Simulation summary

transition state 3 for aqueous-phase rupture of the Si–N bond by HF2⁻ in a SiH(OH)2-NHSiH3 cluster representing silicon nitride, 3 further explicit waters, etchant at 1 mol/L, associative path; at this point: Si-N breaks | B3LYP-D4/C-PCM | Si-N bond distance (bond to the leaving group) 2.886 angstrom | imag. freq. (abs. value) 115 cm^-1
TS2 for cleavage of the Si–N bond of Si(NH2)2(OH)–NH2 (silicon nitride cluster model) by aqueous HF, 3 further explicit waters, etchant at 1 mol/L, associative path; at this point: Si-N breaks | B3LYP-D4/C-PCM | Si-N bond distance (bond to the leaving group) 3.088 angstrom | imag. freq. (abs. value) 101 cm^-1